First-principles data

compound	space group	system	functional	remark	result
antipolar orthorhombic (Pbca) ZrO2 doped with 3.12 cat.% Ba, charge-compensated by oxygen vacancies on 1.56% of the O sites	-	Zr31BaO63 SQS supercell, one configuration, matched to the polar phase's (001) plane at -3% biaxial strain, own lowest-energy orientation	DFT-PBEsol	not checked against measurements	ΔE vs. polar Pca21 film -78.7 meV per formula unit
InGaZnO4 with an amorphous structure	-	O atom (bonded to 1 In, 1 Ga and 1 Zn; 3.85 Å from the defect) at an O vacancy holding two H (charge 0; as two H on metals; the missing O was bonded to 2 In and 1 Zn; nearest metals In at 2.0 Å, In at 2.4 Å, Zn at 3.2 Å, Ga at 3.3 Å and Ga at 3.6 Å)	DFT (r2SCAN)	such values missed their lab check; a learned potential made the glass	¹⁷O QCC (C_Q) 4.87 MHz; asymmetry η_Q of the quadrupole coupling tensor 0.75
gaseous GeMe2(OMe)2	-	name: dimethoxydimethylgermane	binary-encounter-Bethe (BEB) theory on Hartree-Fock orbitals with an ωB97M-V threshold	not checked against measurements	maximum of the total ionization cross section σ_ion(E) for electron collisions 17.1 Å²; energy of the electron-impact ionisation cross-section maximum 80 eV
CoSi2	No. 225	vacancy-mediated migration of Ti, substitutional on the Co site, paired with V_Co	PBEsol on r2SCAN geometries	not checked against measurements; an upper bound; activation energies built on it missed their lab check	migration barrier in all three dimensions 2.57 eV; highest saddle-point energy for solute jumps, relative to the most stable solute–vacancy pair 1.82 eV
(110) surface of fcc copper covered by an ordered oxygen overlayer of one atom per primitive surface cell	-	primitive surface unit cell	DFT (r2SCAN)	the layer's order was imposed	d_Cu-O (mean, added atom–substrate bonds) 1.91 Å
B absorbed interstitially just under the (110) surface of Mo	-	B areal density 1.8 nm⁻², energetically preferred site between 2.15 and 4.3 Å deep	rev-vdW-DF2	-	B height above the topmost atoms of the clean surface -3.19 Å; shortest d(B–Mo) 2.01 Å; net charge on boron (Bader partitioning) -0.90 e
Hf(MeCp)2Me(OMe) adsorbed on Si(100)-(2×1), with one H on each dimer atom	-	adsorbed as the whole molecule, 0.42 per square nanometre	r2SCAN+rVV10	not checked against measurements	adsorption energy (negative if bound) -0.63 eV
free pair of neutral zinc and tantalum atoms	-	lowest-energy state found, separate α and β spatial orbitals	scalar-relativistic CCSD(T)	unlike r2SCAN's	N↑ − N↓ at 2 Å separation 3; N↑ − N↓ at 2.2 Å separation 3; N↑ − N↓ at 2.4 Å separation 3; N↑ − N↓ at 2.6 Å separation 3
gaseous PH2(NEt2)	-	name: (diethylamino)phosphine	binary-encounter-Bethe (BEB) theory on Hartree-Fock orbitals with an ωB97M-V threshold	not checked against measurements	maximum of the total ionization cross section σ_ion(E) for electron collisions 17.1 Å²; energy of the electron-impact ionisation cross-section maximum 72 eV
interstitial Mg in organosilicate glass (SiCOH) with CH2 making up a quarter of the inter-silicon bridges	-	net charge 0, mean of per-cell minimum-energy sites	DFT (r2SCAN)	the glass is a bond-switching model	Bader partial charge of magnesium 1.67 e; spin moment of the whole cell (N↑ − N↓) 0 Bohr magnetons
zinc-blende GeSi	F-43m	ordered model	hybrid DFT (HSE06)	-	Si self-force constant (same in all directions) 13.5 eV/Å²
amorphous multicomponent oxide with In, Ga and Zn cations in a mole ratio of 1:3:2	-	In atom (with a share of the trapped electrons; neighbours O at 2.20, 2.27 and 2.35 Å; nearest metal Zn at 2.88 Å; 3.05 Å from the defect) at interstitial H (charge -1; as a hydroxyl; nearest metals Ga at 2.4 Å, Zn at 2.5 Å, In at 3.1 Å, Ga at 3.4 Å and Zn at 3.7 Å)	r2SCAN ΔSCF	not checked against measurements; a learned potential made the glass; it may ionize in a larger cell; metals trap two of the electrons, and in HSE06 such forms are almost never as stable as charge +1; without the cell's charged background, about 0.2 eV higher per unit of positive charge	In 3d chemical shift in binding energy, referenced to the average of all In sites in the defect-free film -0.90 eV
alpha-quartz SiO2	No. 154	Re replacing Si, overall spin moment 2 μB when the defect charge is +1, 1 μB when it is 0	HISS	-	configuration-coordinate difference ΔQ between the q = +1 and q = 0 equilibrium geometries 4.08 amu^½ Å; ΔR_max between charge states +1 and 0 0.43 Å
reaction SiHF2I(g) + e⁻ → SiF2I⁺(g) + H⁻(g) + e⁻	-	-	CCSD(T)//ωB97X-D3(BJ)	not checked against measurements	reaction threshold energy from thermochemistry at 0 K 11.34 eV
Mg and Ta co-doped wurtzite AlN (16.7% and 8.33% of cation sites, respectively)	-	(0001) growth plane, -1% biaxial strain, one quasi-random Al36Mg8Ta4N48 simulation cell, free of domain walls	r2SCAN+rVV10	not checked against measurements	stiffness matrix element C11 355 GPa; stiffness matrix element C12 146 GPa; stiffness matrix element C13 114 GPa; stiffness matrix element C33 313 GPa; stiffness matrix element C44 99 GPa
a-Al2O3/a-InGaZnO4 interface with a nearby oxygen vacancy	-	5.1 Å into the amorphous Al2O3 from interface 2, total charge +2, reaction: H in the O vacancy + H on a nearby anion → the vacancy + H2	DFT (r2SCAN)	one path at one site in one model; the products have a lower arrangement; only H's modes are counted; not checked against measurements	zero-point energy contribution to the forward reaction barrier for hydrogen (¹H) -0.127 eV; zero-point correction to the forward migration or reaction barrier for ²H -0.090 eV; ΔZPE of the reverse barrier with hydrogen -0.038 eV; change in reverse barrier height due to zero-point energy, D case -0.027 eV; ZPE correction to the reaction energy (H) -0.089 eV; zero-point vibrational energy (ZPVE) correction to the energy of reaction, deuterium case -0.063 eV
monoclinic ZrO2(-111), hydroxylated (4.5 bridging OH per nm²)	-	reaction Zr(NMe2)4 → Zr(NMe2)3* + NMe2* (Zr(NMe2)4 = tetrakis(dimethylamido)zirconium) at a full inhibitor layer of bis(dimethylamino)dimethylsilane (bound by SiMe2(NMe2)2 + H* → SiC4H12N* + C2H7N; 2.3 per nm²), supercell area 1.33 nm², p_gas = 10 Pa	transition-state theory on r2SCAN+rVV10	not checked against measurements; from a constrained structure, not a true saddle; the reference layer relaxed to a lower form; with estimated vibrations	log₁₀ of the Arrhenius prefactor for the surface reaction starting from the adsorbed state, in s⁻¹, at 250 °C 6.8; log10 of the first-order rate constant for reaction of the adsorbed species, in s⁻¹, at 250 °C -43.9
t-Hf0.5Zr0.5O2 (space group P42/nmc) co-doped with 3.12% Gd and 3.12% Ga on cation sites plus 1.56% compensating V_O per O site	-	relaxed lattice parameters and positions (zero stress), one Hf15Zr15GdGaO63 SQS, no configurational averaging	r2SCAN+rVV10	not checked against measurements	smallest pseudocubic lattice constant 5.078 Å; middle pseudocubic lattice parameter 5.078 Å; pseudocubic long-axis length 5.188 Å
gaseous BMe2(StBu)	-	name: (tert-butanethiolato)dimethylborane	ωB97M-V//ωB97X-D3(BJ)	the ion is at best metastable	B 2p weight in the excess-electron MO of the relaxed anion 57 %; H 1s weight in the excess-electron MO of the relaxed anion 14 %; C 2p weight in the excess-electron MO of the relaxed anion 8 %; portion of the geometry-optimised anion's extra-electron orbital falling outside the shells occupied in the free atoms 13 %; root-mean-square radius of the excess electron's orbital at the optimized anion geometry 2.3 Å
Si vacancy with added H near the interface of HfO2/SiO2 on Si0.75Ge0.25(001) strained to Si	-	3.1 Å into the Si0.75Ge0.25 from interface 1, its upper (001) face against SiO2	hybrid DFT (HSE06)	one site in one model	net spin moment, q = +1 0.00 Bohr magnetons; d(H–Si), shortest bond of the H atom, q = +1 1.487 Å; IAO partial charge on H (charge state +1) -0.09 e
Al2O3/Si(001) interface	-	O atom (bonded to 1 Si at 1.61 Å and 1 Al at 1.74 Å with an angle of 168°; 3.3 Å from the defect's centre; 1.2 Å into the amorphous Al2O3 from the interface) at a Si dangling bond (backed by three Si) (charge 0; spin moment 1 μB; 0.6 Å into the Si from the interface) in a stack	PBEsol ΔSCF on HSE06 geometries	atoms' shifts narrowly missed their lab check; one small model of the interface	initial-state component of the O 1s CLS vs. the same atom in the defect-free cell -0.02 eV; final-state relaxation contribution to the O 1s BE shift vs. the same atom with no defect -0.02 eV
4H-SiC	-	O interstitial complexed with the H interstitial, 4H polytype, charge +1, Cs symmetry, local vibrational mode: the highest of 7, mainly a stretch of C-H	DFT (r2SCAN)	-	fraction of the mode's kinetic energy localized on the defect's H atom 0.93; fraction of the mode's kinetic energy on a C atom 1.09 Å from the defect's H atom 0.07; vibration angle of the defect's H atom with respect to the c-axis 40 deg
the aqueous cleavage of the Zr-N bond of Zr(OH)3-NH2 (a cluster model of the oxidised surface of a nitride of Zr) by HF	-	3 further explicit waters, etchant at 1 mol/L, a path on which the metal first binds the new group	PBE0-D3(BJ)/SMD//B3LYP-D4	this method missed its lab check; includes the metal's uptake of water; the metal may hold too few waters	ΔG of the reactant complex vs. separated reactants (25 °C) -96.0 kJ mol⁻¹; ΔG‡(TS1) vs. separated reactants (Zr–F formation, 25 °C) -53.7 kJ mol⁻¹; ΔG(separated reactants → intermediate) at 25 °C, with the bond still intact and a new ligand other than water on the metal -127.3 kJ mol⁻¹; free energy of the second transition state (Zr–N bond breaking) relative to the isolated reactants at 25 °C -82.5 kJ mol⁻¹; product-complex free energy at 25 °C, referenced to the free reactants -117.4 kJ mol⁻¹
Al2O3	No. 167	corundum phase, [0001] compression, transverse and shear stresses relaxed	RPBE	past the first instability in r2SCAN	true compressive stress at 24% compression 102.6 GPa; true compressive stress at 26% compression 113.6 GPa; true compressive stress at 28% compression 125.1 GPa; true compressive stress at 30% compression 138.1 GPa
the first transition state in the aqueous cleavage of the Si-O bond of Si(OH)3-OHf(OH)3 (a cluster model of a silicate of Hf) by OH⁻	-	3 further explicit waters, etchant at 1 mol/L, associative path; at this point: Si-O forms	B3LYP-D4/C-PCM	-	silicon–oxygen separation along the bond to the leaving group 1.680 Å; unsigned wavenumber of the imaginary mode 183 cm-1; Si-O distance (forming bond) 2.284 Å; ∠(incoming group···central atom–leaving group) 81 deg
C40 TaSi2	-	-	PBEsol + Boltzmann transport	the same calculation in r2SCAN missed its lab check	ρ_ph along the a axis at 373 K 52.9 μΩ·cm; electrical resistivity due to phonon scattering at 373 K, current along c 29.6 μΩ·cm; directionally averaged electron-phonon resistivity at 373 K 41.9 μΩ·cm
H–Ge(110) (one Ge–H bond per surface Ge)	-	band of the bend of GeH bonded to three Ge (24 modes per cell), 1.4 nm² per periodic cell	rev-vdW-DF2	not checked against measurements	IR band intensity per simulation cell (electric field along the surface normal) 18 km/mol
amorphous oxide of In and Ga in the atomic ratio 1:5	-	Ga atom (neighbours O at 1.88, 1.94, 1.95 and 2.31 Å; nearest metal In at 2.93 Å; 1.95 Å from the defect) with the most spin in its sphere at an O vacancy holding one H (charge 0; as H on metal; the missing O was bonded to 1 In and 2 Ga; nearest metals Ga at 1.9 Å, In at 2.1 Å, Ga at 2.1 Å, Ga at 3.1 Å and Ga at 3.6 Å)	HSE06 on r2SCAN geometries	not checked against measurements; a learned potential made the glass; this method's Ga and In couplings were 30 to 70% too small in two measured radicals; the isotropic part lacks core polarization; this form is never the stable one in HSE06	isotropic ⁶⁹Ga hyperfine interaction A_iso 2272 MHz; smallest-magnitude principal component of the ⁶⁹Ga HFC tensor 2214 MHz; ⁶⁹Ga hyperfine principal value (intermediate in magnitude) 2215 MHz; ⁶⁹Ga hyperfine principal value (largest in magnitude) 2386 MHz
single Rh atom on freestanding 1H-WS2 monolayer with an S divacancy formed by removing the top and bottom S atoms of one column	-	-	HSE06+rVV10 on r2SCAN+rVV10 geometries	not checked against measurements	permeation barrier across the sheet, referenced to the landing site 3.43 eV
gas-phase reaction Al(N(CH3)2)2(CH3) → AlH(N(CH3)2)(CH3) + CH3NCH2	-	-	RPBE//PBE0-D3(BJ)	the same calculation in ωB97M-V missed its lab check on main-group barriers	activation enthalpy ΔH‡ at 298 K, one step 154.8 kJ mol⁻¹
gaseous CoCp(N2)	-	name: (cyclopentadienyl)(dinitrogen)cobalt	ωB97X-D3(BJ)	-	center-to-ligand d_min(Co–C) 2.113 Å; longest Co–C distance from the central atom to a ligand 2.219 Å; centre-to-ligand Co–N distance 1.855 Å; Cp(centroid)–Co–N 140 deg
free pair of neutral cadmium and xenon atoms	-	lowest electronic state found, relative to the separated-atom limit	scalar-relativistic PBE0	not checked against measurements	interaction energy at a separation of 2.4 Å 2.362 eV; interaction energy at a separation of 2.6 Å 1.358 eV; interaction energy at a separation of 2.8 Å 0.784 eV; interaction energy at a separation of 3 Å 0.448 eV; interaction energy at a separation of 3.25 Å 0.216 eV; interaction energy at a separation of 3.5 Å 0.097 eV